Calculated properties

According to LDA, BeZrB(11$\bar{2}$0) surface (P$\bar{6}$m2) (8.5 Å thick layer) has a work function Φ of 3.97 eV. At the r2SCAN level, a sheet of W2Mo2S7Se (Pm) (1 layer) (remark: doubtful) shows a CBM depth below vacuum of 3.94 eV. At the PBE level, MnCo2Pd (P4mm) shows an a of 2.747 angstrom, a c of 6.820 angstrom, a ρ$_{calc}$ of 9.011 g/cm³, a mean nearest-neighbour (NN) spacing of 2.507 angstrom and a shortest interatomic distance d$_{min}$ of 2.397 angstrom. According to PBE+D3(BJ), the neutral sulfur vacancy (site 5 of 5) in Nb$_2$W$_2$S$_5$Se$_3$ (P3m1) (36-site supercell) has an average outward breathing displacement of the defect's nearest neighbours of -0.027 angstrom and a maximum host-atom displacement of 0.055 angstrom. At the LDA level, Mo3SSe4Te (Cm) shows a calculated E$_{gap}$ of 0.64 eV. At the PBE level, a nanosheet of Sn$_3$ZnO$_4$ (remark: doubtful) shows a CBM depth below vacuum of 2.35 eV. According to PBEsol, oxygen replacing hydrogen (2-fold site) in K$_2$MgH$_4$ (I4/mmm) (+3.6% equibiaxial strain parallel to (001), O doping level 5%) has a total spin magnetic moment of the cell of 0.999 μB and a maximum site-projected spin moment of 0.121 μB. At the r2SCAN level, a neutral Cd vacancy in ScCdAlO4 (R3m) (28-atom cell) shows a total spin magnetic moment of the cell of 2 μB and a maximum site-projected spin moment of 0.429 μB. According to optB88-vdW, In$_4$GaSb$_5$(100) surface (I$\bar{4}$m2) (7.0 Å thick layer) has a CBM depth below vacuum of 4.55 eV. At the PET-OMat-S (machine-learned potential) level, Na$_2$MnN$_2$(11$\bar{2}$0) surface (P$\bar{3}$m1) (8.9 Å thick layer) shows a surface energy γ of -0.21 J/m². According to TPSS, a sheet of SnSb2Te4 (R-3m) (2 layers) has an ionization potential (IP) of 4.72 eV. According to HSE06, SnGeSeTe(11$\bar{2}$0) surface (R3m) (14.9 Å thick layer) has a calculated smallest valence-to-conduction band gap at the same k-point of 0.898 eV.